## Sn3Ge5Se2Te6 in #8, I on the Te site (site 1 of 6), 1-in-18 replacement
LDA results
substitution energy: -0.05 eV

## magnesium vanadium rhodium boride (Mg2VRh5B2) in #127, Ta on the vanadium site, 1-in-4 replacement
r2SCAN results
substitution energy: -0.18 eV

## SrCu2AsSb in #129, Bi on the Sb site, 1-in-8 replacement
vdW-DF-C09 results
remark: doubtful: it includes the strain energy of another functional's geometry
substitution energy: 0.57 eV

## GeSiCSn in #8, In on the Ge site (site 1 of 3), 1-in-6 replacement
PBEsol results
substitution energy: 1.25 eV

## intermetallic Ca3Ag2Al7 in #166, Cd on the Ag site, 1-in-8 replacement
SevenNet-0 (machine-learned potential) results
substitution energy: 0.41 eV

## anatase titanium dioxide in #141, K on the Ti site, 1-in-10 replacement
SevenNet-l3i5 (machine-learned potential) results
substitution energy: 10.43 eV

## Cd2OS in #62, Zn on the Cd site (4-fold site), 1-in-16 replacement
r2SCAN+D4 results
substitution energy: -0.68 eV

## PdAsS in #198, P on the S site, 1-in-8 replacement
r2SCAN+SOC results
remark: doubtful: it includes the strain energy of another functional's geometry
substitution energy: 0.31 eV

## Mg2Sn2P3As in #5, Ag on the Mg site, 1-in-12 replacement
optB88-vdW results
remark: doubtful: it includes the strain energy of another functional's geometry
substitution energy: 2.30 eV

## ScAl2Si in P4/mmm, Ga substituting for Al, 1 in 16
HSE06 results
substitution energy: -0.08 eV

## Pt4S3Se3Te2 in #1, Sb on the Te site (site 1 of 2), 1-in-4 replacement
rVV10 results
substitution energy: 0.13 eV

## copper indium aluminum oxide (Cu2InAlO4) in #44, Ge on the Al site, 1-in-4 replacement
rMS-RPBEl results
remark: doubtful: it includes the strain energy of another functional's geometry
substitution energy: 4.71 eV

## hafnium tantalum niobium nitride (HfTa2Nb3N6) in #187, S on the N site (next to 6 Nb), 1-in-24 replacement
LDA results
remark: doubtful: it includes the strain energy of another functional's geometry
substitution energy: 3.56 eV

## Ta2Mo3C2N3 in #156, Nb on the Mo site (site 1 of 3), 1-in-12 replacement
PBEsol results
substitution energy: -1.03 eV

## CuAl2-type diiron boride, Sb on the Fe site, 1-in-16 replacement
r2SCAN+rVV10 results
substitution energy: 3.46 eV

## CuInSiO4 in #74, Al on the Si site, 1-in-6 replacement
optB86b-vdW results
remark: doubtful: it includes the strain energy of another functional's geometry
substitution energy: -0.25 eV